Computed values

| Crystal | Space group | Method | Remark | Formation energy [eV per atom] |
|---|---|---|---|---|
| BaCa2As2 | P-3m1 | DFT (r2SCAN) | - | -1.4 |
| ordered Cd0.8Mg0.2Te | R-3m | rev-vdW-DF2 | doubtful: it includes the strain energy of another functional's geometry | -0.4 |
| SrCaOTe | P6_3mc | SevenNet-l3i5 (machine-learned potential) | - | -2.0 |
| La2CaSnO6 | R-3 | DFT (r2SCAN) | - | -3.1 |
| Zr2PdZn3In2 | P-4m2 | DFT (LDA) | doubtful: it includes the strain energy of another functional's geometry | -0.3 |
| Ti3Sn | P4/mmm | DFT (r2SCAN) | - | -0.3 |
| YSc6InN8 | Cmmm | BEEF-vdW | doubtful: it includes the strain energy of another functional's geometry | -1.5 |
| CdSbP | C2 | DFT (LDA) | doubtful: it includes the strain energy of another functional's geometry | 0.0 |
| LaPtP | P-6m2 | hybrid DFT (HSE06) | doubtful: it includes the strain energy of another functional's geometry | -1.6 |
| tricopper germanide (Cu3Ge) | Pm-3m | r2SCAN+rVV10 | - | 0.0 |
| W3MoSi8 | P4/mmm | PET-OMAD-S (machine-learned potential) | - | -0.5 |
| RuRhGa2 | P4/mmm | DFT (r2SCAN) | - | -0.6 |
| Ag2InF5 | Immm | r2SCAN+D3(BJ)-ATM | - | -2.0 |
| ordered Ba0.5Ca0.5As | P-6m2 | SG4 | - | -1.0 |
| Mg2LiNi | P4/mmm | DFT (LDA) | - | -0.1 |
| Sc6Ir3Cu2Ag | Immm | hybrid DFT (HSE06) | - | -0.8 |
| Fe4Ag5 | I4/mmm | r2SCAN+rVV10 | - | 0.3 |
| Cu4Al3 | Immm | DFT-PBEsol | - | -0.2 |
| CdTi2C | R3m | DFT (LDA) | - | -0.7 |
| Ba4SbCl5 | Immm | vdW-DF-C09 | - | -2.5 |
| ordered Na3GaAs1.5P0.5 | Cm | AM05 | doubtful: it includes the strain energy of another functional's geometry | -0.4 |
| Ba2HfFeO6 | Fm-3m | DFT (r2SCAN) | - | -2.9 |
| WTaSi2 | P-6m2 | PET-OMAD-S (machine-learned potential) | - | -0.2 |
| BaLaPt2Zn2 | P-3m1 | BLYP | - | -1.0 |